With r2SCAN+rVV10, we obtain for Hg₂Cu₂SiSe₅ (P-4) (spin polarisation off) a density of 6.75 g/cm³ and a cohesive energy of 3.12 eV/atom.